| Crystal | Symmetry | Method | Result |
|---|---|---|---|
| monoclinic GaAlO3 | C2/m | MACE-MPA-0+D3(BJ) (machine-learned potential) | ΔE$_f$ -2.64 eV per atom |
| NaEu$_4$B$_3$N$_6$ | No. 229 | PBE+U | cell volume per atom 15.4 Å³/atom |